Computed values

Crystal  Symmetry  Case  measured  Theory  Remark  Result
γ-InSe  R3m, no. 160  copper incorporated on the selenium sublattice (site 1 of 2), 1 out of 14  -  r2SCAN+rVV10  -  lattice constant a 3.999 Å; lattice constant c 24.38 Å; mean distance from the doped site to its 3 nearest neighbours 2.719 Å; change in volume per atom -4.754 %
CoNiSi4  Pmmn, no. 59  iron incorporated on the cobalt sublattice, 1 out of 4  -  DFT (r2SCAN)  -  lattice constant a 3.773 Å; lattice constant b 5.342 Å; lattice constant c 7.535 Å; mean distance from the doped site to its 8 nearest neighbours 2.291 Å; change in volume per atom 0.207 %
K2NiF4-type Sr2HfO4  -  -  -  hybrid DFT (HSE06)  -  lattice constant a 4.079 Å; lattice constant c 12.73 Å; density 6.551 g/cm³; mean distance to the nearest neighbour 2.156 Å; mean distance from Hf to its 6 nearest neighbours 2.054 Å
Hf4Ir3Cu  I4/mmm, no. 139  manganese incorporated on the iridium sublattice (8-fold site), 1 out of 12  -  DFT (r2SCAN)  -  lattice constant a 4.646 Å; lattice constant c 12.72 Å; mean distance from the doped site to its 8 nearest neighbours 2.769 Å; change in volume per atom -1.472 %
Li2AlBS4  I-4  Ge substituting for B, 1 in 8  -  DFT (r2SCAN)  -  lattice constant a 5.502 Å; lattice constant c 9.378 Å; mean distance from the doped site to its 4 nearest neighbours 2.358 Å; change in volume per atom 2.206 %
AuAg3In  R3m, no. 160  -  -  DFT (r2SCAN)  -  lattice constant a 3.029 Å; lattice constant c 35.10 Å
MgCd2STe2  P3m1, no. 156  indium incorporated on the cadmium sublattice (next to 3 S and 1 Te), 1 out of 8  -  DFT (r2SCAN)  -  lattice constant a 4.488 Å; lattice constant c 10.88 Å; mean distance from the doped site to its 4 nearest neighbours 2.783 Å; change in volume per atom 1.231 %
tetragonal BaTiO3  P4mm  Mg substituting for Ti, 25% Mg  -  DFT (r2SCAN)  -  lattice constant a 4.033 Å; lattice constant c 4.032 Å; mean distance from the doped site to its 6 nearest neighbours 2.110 Å; change in volume per atom 1.286 %
YPd2Sn  -  (110) film, about 7 Å thick  -  DFT (PBEsol)  -  lattice constant a 4.733 Å; lattice constant b 6.694 Å; mean distance to the nearest neighbour 2.800 Å; height between the outermost atoms 4.949 Å
trigonal Se  -  -  a = 4.366, c = 4.954 Å (γ, A8, 298 K)  r2SCAN+D3(BJ)  -  lattice constant a 4.325 Å; lattice constant c 5.022 Å
ordered Hg0.5Zn0.5S0.5Se0.5  Pm, no. 6  antimony incorporated on the zinc sublattice (site 1 of 3), 1 out of 6  -  DFT (r2SCAN)  -  lattice constant a 7.353 Å; lattice constant b 4.096 Å; lattice constant c 9.974 Å; mean distance from the doped site to its 4 nearest neighbours 2.699 Å; change in volume per atom 3.371 %
PtMn  P4/mmm  Ir substituting for Pt, 1 in 16  -  DFT (PBEsol)  doubtful: the run may have ended in a false, metastable or unconverged electronic or spin state  lattice constant a 2.739 Å; lattice constant c 3.684 Å; mean distance from the doped site to its 12 nearest neighbours 2.678 Å; change in volume per atom -0.495 %
rock-salt CdSe  -  germanium incorporated on the selenium sublattice, 1 out of 16  -  DFT (PBEsol)  -  lattice constant a 5.642 Å; mean distance from the doped site to its 6 nearest neighbours 2.847 Å; change in volume per atom 0.093 %
Mo3VS7Te  Pm, no. 6  antimony incorporated on the sulfur sublattice (site 7 of 7), 1 out of 14  -  r2SCAN+D3(BJ)  -  lattice constant a 5.546 Å; lattice constant b 3.216 Å; lattice constant c 12.75 Å; mean distance from the doped site to its 3 nearest neighbours 2.775 Å; change in volume per atom 2.350 %
Fe6Ge2P  P-62m  -  -  DFT (r2SCAN)  -  lattice constant a 6.360 Å; lattice constant c 3.077 Å; density 7.878 g/cm³; mean distance to the nearest neighbour 2.346 Å; shortest distance between two atoms 2.220 Å
GeSi11  C222, no. 21  bismuth incorporated on the germanium sublattice, 1 out of 4  -  DFT (r2SCAN)  -  lattice constant a 5.483 Å; lattice constant b 16.47 Å; lattice constant c 5.474 Å; mean distance from the doped site to its 4 nearest neighbours 2.644 Å; change in volume per atom 1.184 %